DFT results

| crystal | space group | system | theory | remark | result |
|---|---|---|---|---|---|
| anatase (TiO₂)_8 containing 6 substitutional Ge at Ti positions | - | one quasi-random cell, stress-free, space group C2/m, the ideal anatase cell's axes a ≤ b | PBEsol on r2SCAN+rVV10 geometries | not checked against measurements | mean O Born charge Z* parallel to a -2.31 e; average Born effective charge of O along the b axis -2.33 e; site-averaged BEC of O along c -2.17 e |
| amorphous InGaZnO_x (In/Ga/Zn molar ratio 1/1/4) | - | O atom (of a hydroxyl; neighbours Ga at 1.91 Å (which has 4 O), Zn at 2.06 Å (3 O), Zn at 2.46 Å (5 O); H at 0.983 Å; 0.98 Å from the defect) at interstitial H (charge -1; as a hydroxyl; nearest metals Ga at 2.4 Å, Zn at 2.5 Å, Zn at 2.6 Å, Ga at 2.8 Å and Ga at 3.0 Å) | r2SCAN ΔSCF | a learned potential made the glass; it may ionize in a larger cell; metals trap two of the electrons, and in HSE06 such forms are almost never as stable as charge +1; without the cell's charged background, about 0.2 eV higher per unit of positive charge | oxygen 1s core-level binding energy minus its mean value in the film without defects 1.12 eV |
| amorphous ternary oxide containing indium and zinc in a mole ratio of 1 to 3 | - | Zn atom (bonded to 4 O; 2.87 Å from the defect) at an O vacancy holding one H (charge -1; as H on metal; the missing O was bonded to 1 In and 3 Zn; nearest metals Zn at 1.5 Å, Zn at 1.7 Å, Zn at 1.8 Å, Zn at 2.6 Å and Zn at 2.9 Å) | r²SCAN | such values missed their lab check; a learned potential made the glass; metals trap two of the electrons, and in HSE06 such forms are almost never as stable as charge +1 | C_Q (e²qQ/h) of ⁶⁷Zn -20.7 MHz; asymmetry η_Q of the quadrupole coupling tensor 0.88 |
| boron-doped wurtzite AlN, 25% of cation sites, column-ordered along the c direction | - | stress-free, Al36B12N48 cell, single domain | r²SCAN | not checked against measurements | C11 455 GPa; C12 152 GPa; C13 127 GPa; C33 380 GPa; C44 147 GPa |
| IrF* + H* → Ir* + HF* on Ir(111) | - | - | RPBE//rev-vdW-DF2 | this method puts whole depositions too far uphill | energy of reaction with all species adsorbed separately 1.36 eV |
| chlorine abstraction from adsorbed Al(Me-amd)Cl by the aluminum/iridium-terminated (110) face of IrAl to leave Al(Me-amd) and Cl on the surface | - | Me-amd: N,N'-dimethylacetamidinate | harmonic transition-state theory on RPBE//rev-vdW-DF2 | - | decadic logarithm of the forward rate coefficient in s⁻¹ at 200 °C 13.0; decadic logarithm of the forward rate coefficient in s⁻¹ at 300 °C 13.1; decadic logarithm of the forward rate coefficient in s⁻¹ at 400 °C 13.1; log10(k_rev/s⁻¹) at 300 °C, per site at unit coverages 7.2 |
| Ru(CH3C(CH)CHC(CH2)CH3)(EtCp) adsorbed on Ru(0001) | - | - | r2SCAN+rVV10//rev-vdW-DF2 | the same calculation in rev-vdW-DF2 missed its lab check; some starts fell apart, so it may be short-lived | ΔE_f (vs. Ru(s), CH₄(g), H₂(g)) 11.47 eV |
| amorphous InGaZnO4 with 6.9 OH per nm² | - | surface Ga atom (bonded to 5 O; 4.4 Å below the adsorbate-free surface's top heavy atom) beside intact adsorbed TiCl4, coverage 0.86 per nm² | HSE06 ΔSCF on r2SCAN+rVV10 geometries | its lab check passed, but had no case like this; one small patch, and a learned potential made the glass; the surface is metastable, as it has a lower form; its calibration, in a metal, may not carry over; a bond of the surface opens | E_B(Ga 2p3/2) (adsorbate-free surface E_vac = 0, calibrated to one experimental line) 1122.28 eV |
| gas-phase reaction MoCl2(OiPr)3 → MoCl2(OiPr)2 + OiPr | - | - | a collision-limit estimate on ωB97M(2)//PBE0-D3(BJ) | not checked against measurements | upper bound on log10(k∞/s⁻¹) at 200 °C -11.8; upper bound on log10(k∞/s⁻¹) at 300 °C -6.2; upper bound on log10(k∞/s⁻¹) at 400 °C -2.3 |
| tetragonal B₄Ir₄La | P4₂/n | r2SCAN structure | r2SCAN + SOC + Boltzmann transport with a constant relaxation time | the same calculation in r2SCAN missed its lab check on Hall coefficients for a constant mean free path; so anisotropic that a polycrystal's value can lie far from the mean | initial slope dρ_H/dB of the ordinary Hall resistivity for B ∥ a at 295 K (negative if electron-like) 5.38 ×10⁻¹⁰ m³/C; low-field ordinary R_H (295 K, H ∥ c) -16.5 ×10⁻¹⁰ m³/C; 295 K ordinary Hall coeff. (low field, avg. over directions, − for electrons, + for holes) -1.93 ×10⁻¹⁰ m³/C |
| gas-phase reaction HN(CH3)2 + Si(OCH3)(OSiH3)3 → Si(OH)(OSiH3)3 + N(CH3)3 | - | second reactant: a molecular model of a methoxy group; surface modeled: silica | ωB97M-V//ωB97X-D3(BJ) | not checked against measurements | enthalpy change from reactants to products at 298 K -39.1 kJ/mol; ΔG of reaction at 100 °C and 1 bar -33.1 kJ/mol; ΔG of reaction at 200 °C and 1 bar -32.3 kJ/mol; ΔG of reaction at 300 °C and 1 bar -31.7 kJ/mol; ΔG of reaction at 400 °C and 1 bar -31.3 kJ/mol |
| gas-phase dissociative ionization e⁻ + SiHMeCl → SiMeCl⁺ + H + 2 e⁻ | - | - | B2GP-PLYP-D3(BJ)//ωB97X-D3(BJ) | not checked against measurements | thermochemical reaction threshold ΔE(0 K) 10.89 eV |